Simulation summary

Q: What does r2SCAN+rVV10 + harmonic transition-state theory give for an O vacancy near the interface between amorphous SiO2 and monolayer MoS2, SiO2 on top (8.0 Å into the amorphous SiO2 from interface 1, total charge 0, reaction: Si-Si + H2 → Si-H + H-Si) (remark: one path at one site in one model; may include a change elsewhere in the stack; only H's modes are counted; no tunnelling; not checked against measurements)?
A: The kinetic isotope effect on the forward rate, hydrogen over deuterium (at 125 °C) is 1.7, the kinetic isotope effect on the forward rate, hydrogen over deuterium (at 400 °C) is 1.9, the kinetic isotope effect on the reverse rate, hydrogen over deuterium (at 125 °C) is 2.4 and the kinetic isotope effect on the reverse rate, hydrogen over deuterium (at 400 °C) is 1.8.

Q: What does r2SCAN+rVV10 + harmonic transition-state theory give for an O vacancy near the interface of amorphous Al2O3 on monolayer MoS2 (2.6 Å into the amorphous Al2O3 from interface 2, total charge +1, reaction: H in the O vacancy → the vacancy + H on a nearby anion) (remark: one path at one site in one model; only H's modes are counted; no tunnelling; not checked against measurements)?
A: The kinetic isotope effect on the forward rate, hydrogen over deuterium (at 125 °C) is 2.1, the kinetic isotope effect on the forward rate, hydrogen over deuterium (at 400 °C) is 1.7, the kinetic isotope effect on the reverse rate, hydrogen over deuterium (at 125 °C) is 4.6 and the kinetic isotope effect on the reverse rate, hydrogen over deuterium (at 400 °C) is 2.6.

Task: estimate the r2SCAN + harmonic transition-state theory result for three-coordinated Si defect (2 × Si, 1 × O neighbors) near the interface of Si(001) with HfO2 (0.4 Å into the Si from interface 1, the upper (001) face of Si against HfO2, total charge 0, reaction: Si-H → H in one of that atom's back bonds) (remark: one path at one site in one model; only H's modes are counted; no tunnelling; the same calculation in HSE06 missed its lab check).
Answer: kinetic isotope effect on the forward rate, hydrogen over deuterium (at 125 °C) 1.9 and kinetic isotope effect on the forward rate, hydrogen over deuterium (at 400 °C) 1.6

Q: What does r2SCAN + harmonic transition-state theory give for a single oxygen vacancy near the interface between (100)-oriented orthorhombic HfO2 and the amorphous SiO2 beneath it (5.0 Å into the amorphous SiO2 from interface 1, total charge 0, reaction: Si-Si + H2O → Si-OH + H-Si) (remark: one path at one site in one model; may include a change elsewhere in the stack; the start differs between HSE06 and r2SCAN; only H's modes are counted, with one too many at the saddle; no tunnelling; not checked against measurements)?
A: The kinetic isotope effect on the forward rate, hydrogen over deuterium (at 125 °C) is 1.8 and the kinetic isotope effect on the forward rate, hydrogen over deuterium (at 400 °C) is 1.4.